Simulation summary

Crystal, Space group, Case, Method, Result
SrZnO2, R-3m, -1.2% biaxial strain in the (0001) plane, PBEsol+D3(BJ), strain energy 1.753 meV/atom; average in-plane stress (tensile positive) -1.157 GPa
Pb2SnSSe2, P-3m1, +2% biaxial strain in the (10-10) plane, PET-MAD-S 1.6 (machine-learned potential), strain energy 5.287 meV/atom; average in-plane stress (tensile positive) 1.470 GPa
Ba2SrPbSe4, P2/m, +2.25% biaxial strain in the (001) plane, PBEsol, strain energy 6.215 meV/atom; average in-plane stress (tensile positive) 1.359 GPa
WC-type NbN, -, -3% biaxial strain in the (10-10) plane, PET-OMat-S (machine-learned potential), strain energy 48.27 meV/atom; average in-plane stress (tensile positive) -24.48 GPa
monoclinic Cu2SiS3, Cc, +3.6% uniaxial strain along [001], vdW-DF3-opt1, "strain energy 6.487 meV/atom; uniaxial stress (+ tensile, − compressive) 3.591 GPa"
hcp Ti, -, -1.6% uniaxial strain along [1-100], MACE-MPA-0 (machine-learned potential), "strain energy 0.972 meV/atom; uniaxial stress (+ tensile, − compressive) -1.120 GPa"
BaPbBO3Br, P3, "+2.4% biaxial strain in the (0001) plane, other dimensions held", r2SCAN-L, strain energy 5.747 meV/atom; average in-plane stress (tensile positive) 2.057 GPa
ZrAuGa, F-43m, "+1.5% uniaxial strain along [001], other dimensions held", r2SCAN+rVV10, "strain energy 2.489 meV/atom; uniaxial stress (+ tensile, − compressive) 2.621 GPa"
In4Al3P6Sb, Cm, +4.5% shear strain between [001] and [010], r2SCAN, strain energy 7.190 meV/atom; shearing stress (τ) 2.090 GPa
FePd2Cu, P4/mmm, -0.75% uniaxial strain along [001], MACE-MPA-0 (machine-learned potential), "strain energy 0.209 meV/atom; uniaxial stress (+ tensile, − compressive) -0.631 GPa"
cinnabar-type HgSe, -, -1.5% biaxial strain in the (11-20) plane, rVV10, strain energy 2.137 meV/atom; average in-plane stress (tensile positive) -0.846 GPa
Al4NPAs2, P-42m, +2% biaxial strain in the (001) plane, GFN1-xTB (tight binding), strain energy 4.367 meV/atom; average in-plane stress (tensile positive) 1.789 GPa
MgBeSn2P2As2, P1, +1% biaxial strain in the (001) plane, PET-OMat-S (machine-learned potential), strain energy 1.346 meV/atom; average in-plane stress (tensile positive) 0.863 GPa
Sc2SSe2, Immm, +3% biaxial strain in the (001) plane, r2SCAN, strain energy 19.10 meV/atom; average in-plane stress (tensile positive) 4.283 GPa
α-TeO2, P4_12_12, +2.4% uniaxial strain along [100], r2SCAN+rVV10, "strain energy -0.070 meV/atom; uniaxial stress (+ tensile, − compressive) 0.086 GPa"
In4AlSb5, I-4m2, +2.25% shear strain between [110] and [001], r2SCAN, strain energy 1.674 meV/atom; shearing stress (τ) 0.702 GPa
MgCdZnS3, R3m, -1% uniaxial strain along [11-20], PBEsol, "strain energy 0.411 meV/atom; uniaxial stress (+ tensile, − compressive) -0.597 GPa"
β-V2O5, -, "+2.4% uniaxial strain along [100], other dimensions held", r2SCAN+D3(BJ), "strain energy 3.414 meV/atom; uniaxial stress (+ tensile, − compressive) 3.724 GPa"
Ruddlesden-Popper Ba2SnO4, -, +2% uniaxial strain along [110], rigid-ion Morse (force field), "strain energy 3.369 meV/atom; uniaxial stress (+ tensile, − compressive) 3.248 GPa"
TiO2, Pna2_1, -1% uniaxial strain along [010], GFN1-xTB (tight binding), "strain energy 0.215 meV/atom; uniaxial stress (+ tensile, − compressive) -0.317 GPa"
ZrRhBi, F-43m, -1% biaxial strain in the (001) plane, r2SCAN, strain energy 3.120 meV/atom; average in-plane stress (tensile positive) -2.302 GPa
ZnMoO4, P2/c, +1.5% uniaxial strain along [001], PBEsol, "strain energy 1.408 meV/atom; uniaxial stress (+ tensile, − compressive) 2.796 GPa"
Mg6ZnO7, I4/mmm, +0.8% biaxial strain in the (110) plane, rigid-ion Morse (force field), strain energy 1.190 meV/atom; average in-plane stress (tensile positive) 2.469 GPa
In6NP2As3, P3m1, -2% biaxial strain in the (0001) plane, r2SCAN, strain energy 8.677 meV/atom; average in-plane stress (tensile positive) -2.818 GPa
LaRu2Si2N, I4/mmm, +1.5% uniaxial strain along [110], PET-OMat-S (machine-learned potential), "strain energy 1.782 meV/atom; uniaxial stress (+ tensile, − compressive) 2.394 GPa"
Zn2SiO4, I-42m, +1% uniaxial strain along [001], r2SCAN, "strain energy 0.156 meV/atom; uniaxial stress (+ tensile, − compressive) 0.468 GPa"
rhombohedral As2Te3, -, "-4.5% uniaxial strain along [0001], other dimensions held", LDA, "strain energy 11.36 meV/atom; uniaxial stress (+ tensile, − compressive) -3.301 GPa"
monoclinic CaGe2O5, -, -1% uniaxial strain along [010], r2SCAN, "strain energy 0.925 meV/atom; uniaxial stress (+ tensile, − compressive) -2.604 GPa"
monoclinic Sc2O3, -, -1.5% uniaxial strain along [001], PBEsol, "strain energy 2.384 meV/atom; uniaxial stress (+ tensile, − compressive) -4.663 GPa"
H4SnP2F2, C2/m, -1% biaxial strain in the (001) plane, r2SCAN+D3(BJ), strain energy 0.577 meV/atom; average in-plane stress (tensile positive) -0.655 GPa
4H-ZnS, -, -1.2% uniaxial strain along [11-20], PET-OMat-S (machine-learned potential), "strain energy 0.837 meV/atom; uniaxial stress (+ tensile, − compressive) -1.124 GPa"
In5P3AsSb, Cm, +1.5% biaxial strain in the (001) plane, PBEsol, strain energy 3.541 meV/atom; average in-plane stress (tensile positive) 1.354 GPa